Calculated properties

HSE06 + spin-orbit coupling predicts that AgIn₃Sb₂Te₂ (space group P-4m2) has an undoped electrical conductivity over relaxation time at 300 K of 0.0046 ×10¹⁸ per Ω m s, an undoped electrical conductivity over relaxation time at 600 K of 0.16 ×10¹⁸ per Ω m s and an undoped electrical conductivity over relaxation time at 900 K of 0.62 ×10¹⁸ per Ω m s.

HSE06 + spin-orbit coupling predicts that YCu₂ScTe₄ (space group P2/m) has a smallest eigenvalue of the σ/τ tensor at zero doping and 300 K of 4.4e-05 ×10¹⁸ per Ω m s, a smallest eigenvalue of the σ/τ tensor at zero doping and 600 K of 0.016 ×10¹⁸ per Ω m s and a smallest eigenvalue of the σ/τ tensor at zero doping and 900 K of 0.17 ×10¹⁸ per Ω m s.

r2SCAN + spin-orbit coupling gives MgAu2O4 (space group I41/a) an undoped electrical conductivity over relaxation time at 900 K of 0.00050 ×10¹⁸ per Ω m s.

HSE06 + spin-orbit coupling gives LiBeSb (space group P6₃mc) an undoped conductivity σ along lattice vector a divided by scattering time τ at 600 K of 0.00015 ×10¹⁸ per Ω m s, an undoped conductivity σ along lattice vector a divided by scattering time τ at 900 K of 0.011 ×10¹⁸ per Ω m s, a relaxation-time-normalized electrical conductivity of the undoped crystal parallel to the c axis at 600 K of 0.00013 ×10¹⁸ per Ω m s and a relaxation-time-normalized electrical conductivity of the undoped crystal parallel to the c axis at 900 K of 0.0088 ×10¹⁸ per Ω m s.